Calculated properties

| compound | case | theory | remark | oxygen-17 hyperfine interaction tensor eigenvalue closest to zero [MHz] | ¹⁷O A-tensor eigenvalue of intermediate magnitude [MHz] | ¹⁷O principal hyperfine coupling constant (largest in magnitude) [MHz] | core-polarisation term of the isotropic ¹⁷O HFCC [MHz] |
|---|---|---|---|---|---|---|---|
| ferroelectric orthorhombic hafnium(IV) oxide | substitutional titanium on the hafnium site adjacent to substitutional nitrogen on the oxygen site, charge 0, spin 1/2, on the O site with 3 Hf at a mean 2.10 Å, about C1 symmetry, nucleus: O with 3 Hf at 2.02 to 2.16 Å, 2.69 Å from the atom with the most spin | hybrid DFT (HSE06) | this charge is never the stable one; the electron may be partly the host's own | -5.92 | -5.98 | -24.7 | 4.99 |